Calculations on an O atom (bonded to 2 In and 1 Ga; 2.89 Å from the defect) at interstitial H (charge +1; as a hydroxyl; nearest metals Zn at 2.3 Å, In at 2.5 Å, In at 2.6 Å, Ga at 2.8 Å and Zn at 3.0 Å) in InGaZnO4 with an amorphous structure with HSE06 on r2SCAN geometries (remark: such values missed their lab check; a learned potential made the glass) yield a nuclear quadrupole coupling constant C_Q of ¹⁷O of 3.88 MHz.